Q: What does SevenNet-l3i5 (machine-learned potential) give for layered perovskite Sr2RuO4 (I4/mmm) (-1.6% biaxial strain in the (001) plane)?
A: The total energy per atom referenced to zero strain is 4.106 meV atom⁻¹ and the mean biaxial stress (tension positive) is -3.166 GPa.

Task: estimate the GGA-PBEsol result for GaB$_4$N$_3$P$_2$ (R3m, No. 160) (biaxially strained by +3% in the (0001) plane).
Answer: total energy per atom referenced to zero strain 23.13 meV atom⁻¹ and mean biaxial stress (tension positive) 12.80 GPa

Task: estimate the MACE-MPA-0 (machine-learned potential) result for SrZn$_{13}$ (Fm$\bar{3}$c, No. 226) (under biaxial strain of -3% in the (001) plane, other dimensions fixed).
Answer: total energy per atom referenced to zero strain 16.73 meV atom⁻¹ and mean biaxial stress (tension positive) -5.925 GPa

Task: estimate the CHGNet 0.3.0 (machine-learned potential) result for a nanosheet of SnMoS$_4$ (biaxial strain ε$_∥$ = +1%).
Answer: total energy per atom referenced to zero strain 1.320 meV atom⁻¹ and average in-plane stress (tensile positive) 0.697 N/m

Q: What does PET-OMat-S (machine-learned potential) give for AlCu (R$\bar{3}$m, No. 166) (-1.2% uniaxial strain parallel to [0001])?
A: The total energy per atom referenced to zero strain is 1.641 meV atom⁻¹ and the applied uniaxial stress (σ > 0 for tension) is -3.265 GPa.

Task: estimate the GGA-PBEsol result for Li$_2$GeMoO$_6$ (R$\bar{3}$, No. 148) (sheared by +3% between the [11$\bar{2}$0] and [1$\bar{1}$00] axes).
Answer: total energy per atom referenced to zero strain 3.235 meV atom⁻¹ and shear stress σ$_s$ 3.639 GPa

Q: What does GGA-PBEsol give for ordered Hf$_{0.5}$Ti$_{0.5}$O$_2$ (C2/m, No. 12) (under biaxial strain of +2.4% in the (001) plane, other dimensions fixed) (remark: doubtful)?
A: The total energy per atom referenced to zero strain is 17.62 meV atom⁻¹.

Task: estimate the GGA-PBE result for ordered Ta$_{0.25}$Nb$_{0.75}$O$_2$ (Cmmm, No. 65) (biaxially strained by +1% in the (001) plane) (remark: doubtful).
Answer: total energy per atom referenced to zero strain 2.130 meV atom⁻¹

Q: What does PET-MAD-S 1.6 (machine-learned potential) give for HfZrTiN$_3$ (P3m1, No. 156) (biaxially strained by -3% in the (0001) plane)?
A: The total energy per atom referenced to zero strain is 23.98 meV atom⁻¹ and the mean biaxial stress (tension positive) is -11.82 GPa.

Task: estimate the GGA-PBE result for ordered Ge$_{0.4}$Si$_{0.6}$ (R3m, No. 160) (under biaxial strain of +2.4% in the (0001) plane, other dimensions fixed).
Answer: total energy per atom referenced to zero strain 14.74 meV atom⁻¹ and mean biaxial stress (tension positive) 4.274 GPa

Task: estimate the PET-OMat-S (machine-learned potential) result for Ta$_2$WRu (P4/mmm, No. 123) (-3% uniaxial strain parallel to [110]).
Answer: total energy per atom referenced to zero strain 13.37 meV atom⁻¹ and applied uniaxial stress (σ > 0 for tension) -8.660 GPa

Task: estimate the PET-OMat-S (machine-learned potential) result for Cu6Zn (R-3m) (+1.5% biaxial strain in the (0001) plane).
Answer: total energy per atom referenced to zero strain 3.654 meV atom⁻¹ and mean biaxial stress (tension positive) 3.107 GPa

Task: estimate the PET-MAD-S 1.6 (machine-learned potential) result for MgScS2I (I-4m2) (-1.5% biaxial strain in the (001) plane).
Answer: total energy per atom referenced to zero strain 2.278 meV atom⁻¹ and mean biaxial stress (tension positive) -0.931 GPa

Q: What does MACE-MPA-0 (machine-learned potential) give for HfMoN2 (P-6) (+3% uniaxial strain along [0001], other dimensions held)?
A: The total energy per atom referenced to zero strain is 10.62 meV atom⁻¹ and the applied uniaxial stress (σ > 0 for tension) is 9.290 GPa.

Q: What does GFN1-xTB (tight binding) give for Co$_3$Ni$_2$Si$_{10}$ (R$\bar{3}$m, No. 166) (-3% uniaxial strain parallel to [1$\bar{1}$00])?
A: The total energy per atom referenced to zero strain is 4.361 meV atom⁻¹ and the applied uniaxial stress (σ > 0 for tension) is -3.269 GPa.

Task: estimate the SevenNet-l3i5 (machine-learned potential) result for Sr2MnCoO6 (P4/mmm) (-1% uniaxial strain along [110]).
Answer: total energy per atom referenced to zero strain -2.842 meV atom⁻¹ and applied uniaxial stress (σ > 0 for tension) 3.309 GPa

Task: estimate the PET-OMat-S (machine-learned potential) result for Rb$_2$AgInBr$_6$ (Fm$\bar{3}$m, No. 225) (biaxially strained by -2.4% in the (001) plane).
Answer: total energy per atom referenced to zero strain 5.292 meV atom⁻¹ and mean biaxial stress (tension positive) -1.102 GPa

Task: estimate the PET-OMAD-S (machine-learned potential) result for TlBPAs (R3m) (-1% biaxial strain in the (11-20) plane).
Answer: total energy per atom referenced to zero strain 1.805 meV atom⁻¹ and mean biaxial stress (tension positive) -1.486 GPa

Q: What does rigid-ion Morse (force field) give for SnSi$_2$O$_6$ (C2, No. 5) (under biaxial strain of +2.4% in the (100) plane, other dimensions fixed)?
A: The total energy per atom referenced to zero strain is 2.625 meV atom⁻¹ and the mean biaxial stress (tension positive) is 1.141 GPa.

Task: estimate the GGA-PBEsol result for a nanosheet of C (biaxial strain ε$_∥$ = +2.4%).
Answer: total energy per atom referenced to zero strain 37.13 meV atom⁻¹ and average in-plane stress (tensile positive) 9.031 N/m

Task: estimate the r²SCAN result for stannite Cu$_2$CdGeSe$_4$ (I$\bar{4}$2m, No. 121) (biaxially strained by -2.4% in the (001) plane).
Answer: total energy per atom referenced to zero strain 6.487 meV atom⁻¹ and mean biaxial stress (tension positive) -1.850 GPa

Q: What does PET-MAD-S 1.6 (machine-learned potential) give for CsAgO (I4/mmm, No. 139) (biaxially strained by -2% in the (001) plane)?
A: The total energy per atom referenced to zero strain is 3.233 meV atom⁻¹ and the mean biaxial stress (tension positive) is -1.017 GPa.

Task: estimate the EAM (force field) result for hcp Cu (+3% uniaxial strain parallel to [11$\bar{2}$0]).
Answer: total energy per atom referenced to zero strain 3.370 meV atom⁻¹ and applied uniaxial stress (σ > 0 for tension) 2.800 GPa

Q: What does SevenNet-0 (machine-learned potential) give for a nanosheet of ordered InSe$_{0.5}$S$_{0.5}$ (biaxial strain ε$_∥$ = +2%)?
A: The total energy per atom referenced to zero strain is 5.382 meV atom⁻¹ and the average in-plane stress (tensile positive) is 1.155 N/m.